{"compound": "clean Mo(110) surface", "system": "band of the bend of NH bonded to C and two Mo (the 2nd highest in wavenumber of 3 such; one mode per cell) at the reacting site after the step aniline → NHPh* + H* (aniline dissociates at a bond to H), 1.1 nm² cell", "method": "r2SCAN+rVV10", "remark": "the product may have lower forms", "share of the assigned vibration in the band [%]": 32}
{"compound": "(101)-oriented alpha-cristobalite SiO2 with 4.9 Q3 Si-OH surface sites per nm²", "system": "band of the wag of OH2 bonded to La (mixed with the rock of OH2 bonded to La; one mode per cell) at the reacting site before the step La-O-H* + HfCl4 → La-O-HfCl3* + HCl (earlier: LaCp3 binds at O-H and loses Cp as CpH, then H2O replaces the grafted group's Cp with OH, releasing CpH (twice)), 1.6 nm² cell", "method": "r2SCAN+rVV10", "remark": "other bonds also changed, which the equation doesn't show; less sure, as it couples to atoms that were held", "share of the assigned vibration in the band [%]": 52}
{"compound": "(0001)-oriented β-Si3N4 with 6.0 NH2 and 6.0 NH surface species per nm²", "system": "band of the rock of NH2 bonded to Si (mixed with the wag of NH2 bonded to Hf and Si; the highest in wavenumber of 3 such; one mode per cell) at the reacting site after the step N-HfCl(NH2)2* + NH3 → N-Hf(NH2)3* + HCl (earlier: HfCl4 binds at N-H and loses Cl as HCl, then NH3 replaces the grafted group's Cl with NH2, releasing HCl (twice)), 1.5 nm² cell", "method": "r2SCAN+rVV10", "remark": "the product may have lower forms", "share of the assigned vibration in the band [%]": 55}